First-principles data

In3Zn in R-3m / r2SCAN meta-GGA / net magnetic moment μ: 0.00 μB/atom
Al2Ba5BiZn3 in P-6m2 / DFT (PBEsol) / net magnetic moment μ: 0.00 μB/atom